Simulation summary

Compound & Space group & Case & Method & Result \\
\hline
BaBe₂N₂ & I4/mcm & - & DFT-r2SCAN & average phonon frequency of the Ba atoms 101 cm⁻¹; average phonon frequency of the Be atoms 669 cm⁻¹; average phonon frequency of the N atoms 491 cm⁻¹ \\
Ho₂OSeF₂ & P6₃/m & - & DFT-r2SCAN & root mean square atomic displacement (Ho, ∥ c, 298 K) 0.064 angstrom; Ho RMS displacement ⊥ c at 298 K 0.069 angstrom; root mean square atomic displacement (O, ∥ c, 298 K) 0.072 angstrom; O RMS displacement ⊥ c at 298 K 0.073 angstrom; root mean square atomic displacement (Se, ∥ c, 298 K) 0.075 angstrom; Se RMS displacement ⊥ c at 298 K 0.076 angstrom \\
BaAl₂Te₄ & Cccm & p-type carriers & HSE06 + spin-orbit coupling & S (600 K, doping 1e+18 cm⁻³) 616 uV/K; S (600 K, doping 1e+19 cm⁻³) 418 uV/K; S (600 K, doping 1e+20 cm⁻³) 231 uV/K; S (600 K, doping 1e+21 cm⁻³) 81 uV/K \\
α-SrSiO3 & C2/c & at 300 K & DFT-r2SCAN & 3rd-order/2nd-order force ratio in percent for thermal displacements with classical statistics 14; 4ph percentage of the scattering rate of heat-carrying modes 8; 100 × κ_C/(κ_P + κ_C) 11 \\
Sr₄Ni₃O₉ & P321 & - & r2SCAN+U and HSE06 & static dielectric constant 21.9 \\
Mg₃MoN₄ & C2/m & evaluated at temperature T = 600 K & DFT-r2SCAN & frequency below which phonons contribute 50% of κ_L in 100 nm grains 101 cm⁻¹; frequency below which phonons contribute 90% of κ_L in 100 nm grains 273 cm⁻¹ \\
ilmenite-type ZnSiO3 & R-3 & at 300 K & DFT-r2SCAN & lattice thermal conductivity κ_L in the a direction 15 W/(m·K); b-direction phonon thermal conductivity k_ph 15 W/(m·K); c-axis phonon thermal conductivity k_ph 8.5 W/(m·K) \\
CaSn(AsO₄)₂ & C2/m & p-type carriers & HSE06 + spin-orbit coupling & S (900 K, doping 1e+18 cm⁻³) 787 uV/K; S (900 K, doping 1e+19 cm⁻³) 588 uV/K; S (900 K, doping 1e+20 cm⁻³) 390 uV/K; S (900 K, doping 1e+21 cm⁻³) 192 uV/K \\